Computed values

Ta3VMo4 in P4/mmm | r²SCAN | mean Bader atomic volume of tantalum: 15.4 Å3 | mean Bader atomic volume of vanadium: 11.2 Å3 | mean Bader atomic volume of molybdenum: 17.8 Å3
Na3Al2As3 in Cmcm | r²SCAN | mean Bader atomic volume of sodium: 10.7 Å3 | mean Bader atomic volume of aluminum: 7.5 Å3 | mean Bader atomic volume of arsenic: 46.6 Å3
K3In3RuO8 in R-3m | r²SCAN | mean Bader atomic volume of potassium: 18.2 Å3 | mean Bader atomic volume of indium: 12.4 Å3 | mean Bader atomic volume of ruthenium: 11.4 Å3 | mean Bader atomic volume of oxygen: 14.5 Å3
Sr2RhH7 in C2/c | r²SCAN | mean Bader atomic volume of strontium: 18.9 Å3 | mean Bader atomic volume of rhodium: 17.4 Å3 | mean Bader atomic volume of hydrogen: 9.3 Å3
K5Ti2F12 in P1 | r2SCAN+U | mean Bader atomic volume of potassium: 19.7 Å3 | mean Bader atomic volume of titanium: 7.2 Å3 | mean Bader atomic volume of fluorine: 16.8 Å3
Pd3P2S8 in P-3m1 | r2SCAN+rVV10 | mean Bader atomic volume of palladium: 18.0 Å3 | mean Bader atomic volume of phosphorus: 10.3 Å3 | mean Bader atomic volume of sulfur: 26.7 Å3
Rh6IrGa in P4/mmm | r²SCAN | mean Bader atomic volume of rhodium: 14.1 Å3 | mean Bader atomic volume of iridium: 15.0 Å3 | mean Bader atomic volume of gallium: 11.1 Å3
LaPd6In in P4/mmm | r²SCAN | mean Bader atomic volume of lanthanum: 18.0 Å3 | mean Bader atomic volume of palladium: 17.6 Å3 | mean Bader atomic volume of indium: 14.9 Å3